First-principles data

3C-silicon carbide, Ge on the C site, q = +2, 2 unpaired spins | HSE06 (remark: rough, as its electronic state depends on the k-points) | distance between Ge and its nearest Si neighbour: 2.22 angstrom | bond-stretching force constant k between Ge and its nearest Si neighbor: 15.0 eV/Å² | distance from Ge to each of its 2nd to 4th closest Si neighbours: 2.23 angstrom | bond-stretching force constant between germanium and each of its 2nd to 4th closest silicon atoms: 11.7 eV/Å²